Calculated properties

Crystal & System & Method & Remark & Result \\
\hline
a-HfO2 slab with 6.7 surface OH per nm² & reaction OctSH → C8H17S* + H* (by S-H scission; OctSH = 1-octanethiol), 2.39 nm² cell, gas at 10 Pa & transition-state theory on rev-vdW-DF2//r2SCAN+rVV10 & this method missed its lab check on sticking probabilities; one patch of a glass that a learned potential made; with estimated vibrations & log10 of the rate constant of the reaction from the adsorbed state in s⁻¹ (250 °C) 9.3 \\
Ru(0001)-(2×2)-O (0.25 ML, hcp sites) & reaction Ru(EtCp)2 → C14H17Ru* + H* (by C-H scission, on the surface's metal atoms; Ru(EtCp)2 = bis(ethylcyclopentadienyl)ruthenium) at a full inhibitor layer of butanethiol (bound by BuSH → C4H9S* + ½ H2; 5.7 per nm²), 1.76 nm² cell, gas at 10 Pa & transition-state theory on rev-vdW-DF2//r2SCAN+rVV10 & not checked against measurements; from a constrained structure, not a true saddle; with estimated vibrations & log10 of the rate constant of the reaction from the adsorbed state in s⁻¹ (250 °C) -43.3 \\
W (110), bare & reaction MoO2Cl2 → MoO2Cl2* (between the inhibitors) at a full inhibitor layer of ethanol (bound by EtOH → C2H5O* + ½ H2; 6.7 per nm²), less one molecule per cell,, 1.48 nm² cell, gas at 10 Pa & transition-state theory on optB88-vdW//r2SCAN+rVV10 & not checked against measurements; from a constrained structure, not a true saddle; the adsorbed precursor is ionized, so this holds only at about one per cell; the inhibitors move aside, over an unknown barrier; the reference layer relaxed to a lower form; the top may be a constrained point on the way into the layer; with estimated vibrations & log10 of the rate constant of the reaction from the adsorbed state in s⁻¹ (400 °C) 8.5 \\
amorphous SiO2 with 4.1 OH per nm², carrying the product of O-H* + Mo(MeCp)(CO)2(NO) → O-Mo(CO)2(NO)* + MeCpH & reaction Mo(CO)2(NO)* + H2 → MoH(CO)2(NO)* + H* (with that H on an atom that held the fragment), 1.45 nm² cell, gas at 10 Pa & transition-state theory on HSE06-D3(BJ)//r2SCAN+rVV10 & not checked against measurements; one patch of a glass that a learned potential made; the slab has a lower form; with estimated vibrations & log10 of the rate constant of the reaction from the adsorbed state in s⁻¹ (250 °C) 4.6 \\
bare Cu(111) & reaction HfCp2Me2 → HfC11H13* + CH3* (HfCp2Me2 = bis(cyclopentadienyl)dimethylhafnium) at a full inhibitor layer of pyridine (bound by pyridine → C5H4N* + ½ H2; 4.7 per nm²), less one molecule per cell,, 1.48 nm² cell, gas at 10 Pa & transition-state theory on optB88-vdW//r2SCAN+rVV10 & not checked against measurements; a surface atom is drawn up, over an unknown barrier; from a constrained structure, not a true saddle; with estimated vibrations & log10 of the rate constant of the reaction from the adsorbed state in s⁻¹ (250 °C) -24.4 \\
TiN(111) with a full monolayer of O at the next-layer N lattice sites and 1/3 ML H bonded to O & reaction CoCp(CO)2 → Co(C5H5)(CO)* + CO (CoCp(CO)2 = dicarbonyl(cyclopentadienyl)cobalt), 0.93 nm² cell, gas at 10 Pa & transition-state theory on rev-vdW-DF2//r2SCAN+rVV10 & this method missed its lab check on sticking probabilities; a lower path may exist; a structure isn't fully relaxed; with estimated vibrations & log10 of the rate constant of the reaction from the adsorbed state in s⁻¹ (250 °C) -5.1 \\